| crystal | case | method | remark | result |
|---|---|---|---|---|
| the gas-phase reaction SnCl3(NEt2) → SnCl2(NEt2) + Cl | - | ωB97M(2)//PBE0-D3(BJ) | - | bond dissociation enthalpy at 298 K 335.2 kJ/mol |
| the gas-phase reaction BCl(OiPr)2 → BCl(OiPr) + OiPr | - | r2SCAN-D4//PBE0-D3(BJ) | not checked against measurements | bond dissociation enthalpy at 298 K 530.4 kJ/mol |
| the gas-phase reaction Fe(triaz)3 → Fe(triaz)2 + triaz | triaz: 1,3-diisopropyltriazenido | r2SCAN-D4//PBE0-D3(BJ) | not checked against measurements; the functionals disagree widely; a ground state's spin is unsure | bond dissociation enthalpy at 298 K 229.1 kJ/mol |
| the gas-phase reaction TiCl4(SMe2) → TiCl4 + Me2S | - | CCSD(T)//PBE0-D3(BJ) | not checked against measurements | bond dissociation enthalpy at 298 K 50.4 kJ/mol |
| gas-phase reaction Co(acac)(C4H6) → Co(C4H6) + acac | C4H6: butadiene, acac: acetylacetonato | ωB97M-V//PBE0-D3(BJ) | not checked against measurements; spin-contaminated; a ground state's spin is unsure | bond dissociation enthalpy at 298 K 431.4 kJ/mol; Gibbs free energy change of the reaction at 298 K and 1 bar 370 kJ/mol; Gibbs free energy change of the reaction at 500 K and 1 bar 327 kJ/mol; Gibbs free energy change of the reaction at 700 K and 1 bar 285 kJ/mol |
| gas-phase reaction GeCp2 → GeCp + Cp | - | CCSD(T)//PBE0-D3(BJ) | not checked against measurements | bond dissociation enthalpy at 298 K 275.9 kJ/mol |
| gas-phase reaction GaF3(C2H4) → GaF3 + C2H4 | - | r2SCAN-D4//PBE0-D3(BJ) | this method missed its lab check | bond dissociation enthalpy at 298 K 73.1 kJ/mol |
| the gas-phase reaction Hf(CF3)(NMe2)3 → Hf(CF3)(NMe2)2 + NMe2 | - | ωB97M-V//PBE0-D3(BJ) | not checked against measurements; a species has a lower, rearranged form | bond dissociation enthalpy at 298 K 418.4 kJ/mol; Gibbs free energy change of the reaction at 298 K and 1 bar 357 kJ/mol; Gibbs free energy change of the reaction at 500 K and 1 bar 314 kJ/mol; Gibbs free energy change of the reaction at 700 K and 1 bar 273 kJ/mol |
| gas-phase reaction MoO2(acac)2 → MoO2(acac) + acac | acac: acetylacetonato | PBE0-D3(BJ) | not checked against measurements | bond dissociation enthalpy at 298 K 296.7 kJ/mol; entropy change of the reaction at 298 K and 1 bar 218 J/(mol K) |
| gas-phase reaction Cr(CO)3 → Cr(CO)2 + CO | - | ωB97M(2)//PBE0-D3(BJ) | this method missed its lab check; a ground state's spin is unsure | bond dissociation enthalpy at 298 K 144.4 kJ/mol |
| gas-phase reaction YCl2(NMe2) → YCl2 + NMe2 | - | ωB97M(2)//PBE0-D3(BJ) | not checked against measurements | bond dissociation enthalpy at 298 K 365.6 kJ/mol |
| the gas-phase reaction AlBr3(AsH3) → AlBr3 + AsH3 | - | ωB97M(2)//PBE0-D3(BJ) | this method missed its lab check | bond dissociation enthalpy at 298 K 59.8 kJ/mol |
| the gas-phase reaction NbCl5(CO) → NbCl5 + CO | - | PBE0-D3(BJ) | not checked against measurements | bond dissociation enthalpy at 298 K 36.6 kJ/mol; entropy change of the reaction at 298 K and 1 bar 143 J/(mol K) |
| gas-phase reaction FeCpEt(CO)2 → FeCp(CO)2 + Et | - | CCSD(T)//PBE0-D3(BJ) | a large T1 diagnostic | bond dissociation enthalpy at 298 K 201.6 kJ/mol |
| gas-phase reaction Sn(iPrCp)2 → Sn(iPrCp) + iPrCp | - | ωB97M(2)//PBE0-D3(BJ) | not checked against measurements | bond dissociation enthalpy at 298 K 283.8 kJ/mol |
| gas-phase reaction ZrCl4(CO) → ZrCl4 + CO | - | PBE0-D3(BJ) | not checked against measurements | bond dissociation enthalpy at 298 K 26.0 kJ/mol; entropy change of the reaction at 298 K and 1 bar 129 J/(mol K) |
| gas-phase reaction AsCl2(NEt2) → AsCl2 + NEt2 | - | ωB97M(2)//PBE0-D3(BJ) | not checked against measurements | bond dissociation enthalpy at 298 K 257.8 kJ/mol |
| gas-phase reaction SiF3(dmp) → SiF3 + dmp | dmp: 3-dimethylaminopropyl | PBE0-D3(BJ) | not checked against measurements | bond dissociation enthalpy at 298 K 414.1 kJ/mol; entropy change of the reaction at 298 K and 1 bar 221 J/(mol K) |
| the gas-phase reaction MgEtCl → MgCl + Et | - | r2SCAN-D4//PBE0-D3(BJ) | not checked against measurements | bond dissociation enthalpy at 298 K 207.0 kJ/mol |
| gas-phase reaction Bi(nPr)3 → Bi(nPr)2 + nPr | - | CCSD(T)//PBE0-D3(BJ) | not checked against measurements | bond dissociation enthalpy at 298 K 207.6 kJ/mol |
| gas-phase reaction Cr(CO)5(py) → Cr(CO)4(py) + CO | py: pyridine | r2SCAN-D4//PBE0-D3(BJ) | this method missed its lab check | bond dissociation enthalpy at 298 K 167.3 kJ/mol |
| gas-phase reaction GeMe2(NH2)2 → GeMe(NH2)2 + Me | - | ωB97M-V//PBE0-D3(BJ) | - | bond dissociation enthalpy at 298 K 325.7 kJ/mol; Gibbs free energy change of the reaction at 298 K and 1 bar 274 kJ/mol; Gibbs free energy change of the reaction at 500 K and 1 bar 239 kJ/mol; Gibbs free energy change of the reaction at 700 K and 1 bar 204 kJ/mol |
| gas-phase reaction TaI5 → TaI4 + I | - | ωB97M(2)//PBE0-D3(BJ) | - | bond dissociation enthalpy at 298 K 187.3 kJ/mol |
| the gas-phase reaction Hf(OMe)4(AsH3) → Hf(OMe)4 + AsH3 | - | ωB97M(2)//PBE0-D3(BJ) | not checked against measurements | bond dissociation enthalpy at 298 K 10.4 kJ/mol |